surface reaction Al(CH3)3I* + ZrI3* → Al(CH3)2I* + Zr(CH3)I3* on an Al-terminated (110) slab of D0_23 ZrAl3 / harmonic transition-state theory on optB88-vdW//rev-vdW-DF2 (remark: the same calculation in rev-vdW-DF2 missed its lab check on barriers; the saddle is only one stage's, and another may be higher; the barrier may be too low, as DFT didn't follow the whole path; DFT didn't follow the whole path) / log10 of the reverse rate constant in s⁻¹ at 300 °C, per site at unit coverages: 5.7
SiO2(101) (α-cristobalite, 4.9 single silanols/nm²), band of the O-H stretch of hydrogen-bonded OH bonded to Mo (one mode per cell) at the reacting site before the step O-MoCl3(OH)* + H2O → O-MoCl2(OH)2* + HCl (earlier: MoCl5 binds at O-H and loses Cl as HCl, then H2O replaces the grafted group's Cl with OH, releasing HCl), 1.6 nm² cell / r2SCAN+rVV10 (remark: such values missed their lab check in r2SCAN+rVV10) / harmonic vibrational frequency: 3057 cm^-1 / harmonic vibrational frequency upon H-to-D isotopic substitution: 2229 cm^-1
near-interface Zn_Hf in an a-HfO2/a-InGa3Zn2O8 stack, 2.5 Å into the amorphous HfO2 from interface 2, at a site bonded to 6 O / HSE06 (remark: one site in one model; this method missed its lab check) / Fermi contact coupling of 17O at the atom carrying the most spin, charge state +3: -56.3 MHz
neodymium-doped HfO2, monoclinic P21/c polymorph, 6.25% cation-site substitution, 1.56% of O sites vacant as compensation, clamped to the polar phase's (111) plane at +2% biaxial strain, in its own lowest orientation, one quasi-random Hf30Nd2O63 cell / r2SCAN+rVV10 / mean bond distance of Nd to its bonded neighbours: 2.326 Å
AlN, nearest-neighbor O(N)–Li(Al) pair, charge -1, atom: Al with 1 O at 1.85 Å and 3 N at 1.87 to 1.88 Å, 1.8 Å from the defect / HSE06 ΔSCF on r2SCAN geometries (remark: such values missed their lab check, which had only other elements) / Al 2p core-level shift relative to the perfect crystal: 0.18 eV
amorphous 5:1:6 indium-gallium-zinc oxide, O atom (bonded to 1 In and 3 Zn; 3.49 Å from the defect) (the lower in coupling of 2 such) at an O vacancy with one H 3.7 Å away (charge -1; as H on metal; the missing O was bonded to 2 In and 2 Zn; the metals nearest to the vacant site are Zn at 1.8 Å, In at 2.0 Å, Zn at 2.3 Å, In at 2.7 Å and In at 3.4 Å) / LAK on r2SCAN geometries (remark: such values missed their lab check; a learned potential made the glass; it may ionize in a larger cell; metals trap two of the electrons, and in HSE06 such forms are almost never as stable as charge +1) / ¹⁷O NMR quadrupolar coupling parameter C_Q: 1.40 MHz
gaseous SiH2(OMe)2, name: dimethoxysilane / binary-encounter-Bethe (BEB) theory on G0W0 levels//ωB97X-D3(BJ) (remark: not checked against measurements) / total electron-impact ionization cross section Q_ion(100 eV): 12.7 Å² / total electron-impact ionization cross section Q_ion(200 eV): 10.3 Å² / total electron-impact ionization cross section Q_ion(500 eV): 6.16 Å² / total electron-impact ionization cross section Q_ion(1000 eV): 3.76 Å²
GaN(0001) with 3 Cl per 4 outermost Ga atoms, etch step *GaCl + HF(g) → *GaCl-F + H (on 1 N) (HF splitting its H-F bond), at a site where one Ga atom starts bonded to N at 1.94, N at 1.95, N at 1.97, Cl at 2.17 Å, 1.05 nm² cell / r2SCAN+rVV10 (remark: the polar slab has an unscreened field; the saddle covers only a later part of the step) / zero-point correction to the activation barrier from the adsorbed state: -0.07 eV / zero-point energy correction to the transition-state energy, relative to the separated reactants: -0.01 eV